Simulation summary

At the GFN1-xTB (tight binding) level, an aluminum-for-silicon substitution in B1 SiC (12.5% Al substitution) shows a mean density of states in a window of roughly ±0.4 eV centred on E<sub>F</sub> of 0.256 states/eV per atom.
According to DFT (PBE), CSi<sub>7</sub> (space group R3m) has a mean density of states in a window of roughly ±0.4 eV centred on E<sub>F</sub> of 0.088 states/eV per atom.
At the DFT (PBE) level, a neutral C vacancy (next to 2 Hf and 3 Ta) in TaHfC2 (space group P-6m2) (32-atom cell) shows a mean density of states in a window of roughly ±0.4 eV centred on E<sub>F</sub> of 0.345 states/eV per atom.
According to r2SCAN meta-GGA, a neutral vacant nitrogen site (next to 6 Ti) in Hf<sub>2</sub>Ti<sub>3</sub>CN<sub>4</sub> (space group R-3m) (40 atoms per supercell) has a mean density of states in a window of roughly ±0.4 eV centred on E<sub>F</sub> of 0.356 states/eV per atom.
At the DFT (PBEsol) level, an aluminum-for-silicon substitution (6-fold site) in NbReSi (space group P31m) (substituted fraction x = 1/9) shows a mean density of states in a window of roughly ±0.4 eV centred on E<sub>F</sub> of 0.539 states/eV per atom.
According to DFT-LDA, an antimony-for-selenium substitution in WVSe<sub>2</sub>Te<sub>2</sub> (space group P-6m2) (substituted fraction x = 1/8) has a mean density of states in a window of roughly ±0.4 eV centred on E<sub>F</sub> of 0.510 states/eV per atom, a spin polarization P close to the Fermi level of -10.42 %, a net magnetic moment of the simulation cell (spin only) of 2.738 Bohr magnetons and a largest on-site spin moment of 0.790 Bohr magnetons.
According to r2SCAN+D3(BJ), HfPt<sub>2</sub>S<sub>5</sub>Te (space group Cm) (remark: doubtful) has a mean density of states in a window of roughly ±0.4 eV centred on E<sub>F</sub> of 0.159 states/eV per atom.
According to DFT (PBEsol), a tantalum-for-niobium substitution in HfNbCN (space group R3m) (substituted fraction x = 1/7) has a mean density of states in a window of roughly ±0.4 eV centred on E<sub>F</sub> of 0.304 states/eV per atom.